First-principles data

[r²SCAN] SnSi3 (Cmcm), neutral F interstitial, 32-atom cell, Si-rich: energy of formation = -1.96 eV
[DFT-LDA] WMoSe4 (P-6m2), V(Se)[0] defect (next to 3 W), 24-atom cell, μi = μi(pure element) (remark: doubtful: it includes the strain energy of another functional's geometry): energy of formation = 3.32 eV
[PET-OMat-S (machine-learned potential)] Na2Ti2Sb2O (I4/mmm), V(Na)[0] defect, 35-atom cell, μi = μi(pure element): energy of formation = 0.70 eV
[GGA-PBEsol] W2RuIrO8 (Cmm2), Ru(W)[0] defect (site 2 of 2), 24-atom cell, μi = μi(pure element): energy of formation = 2.39 eV
[r²SCAN] Zr2CS MAX phase (P63/mmc), neutral S vacancy, 32-atom cell, from the pure elements (remark: doubtful: it includes the strain energy of another functional's geometry): energy of formation = 4.34 eV
[GGA-PBE] calcite-type GaBO3 (R-3c), neutral B vacancy, 40-atom cell, from the pure elements: energy of formation = 10.29 eV
[AM05] HfTiW4 (F-43m), neutral Ti vacancy, 24-atom cell, from the pure elements (remark: doubtful: it includes the strain energy of another functional's geometry): energy of formation = 6.17 eV
[GGA-PBEsol] HfTe2, V(Te)[0] defect in a sheet, supercell size: 36 atoms, chemical potential limit: Hf-rich: energy of formation = 1.20 eV
[DFT-LDA] Ga7P4As3 (R3), V(Ga)[0] defect (site 3 of 3), 42-atom cell, μi = μi(pure element) (remark: doubtful: it includes the strain energy of another functional's geometry): energy of formation = 4.24 eV
[r²SCAN] CaF2-type CoSi2, V(Si)[0] defect, supercell size: 24 atoms, chemical potential limit: Co-rich: energy of formation = 2.07 eV
[DFT-LDA] A15 Zr3Au (Pm-3n), neutral C interstitial, 32-atom cell, Zr-rich (remark: doubtful: it includes the strain energy of another functional's geometry): energy of formation = 0.85 eV
[DFT-LDA] Mg14HfSn (Amm2), V(Mg)[0] defect (site 5 of 7), 32-atom cell, μi = μi(pure element) (remark: doubtful: it includes the strain energy of another functional's geometry): energy of formation = 1.19 eV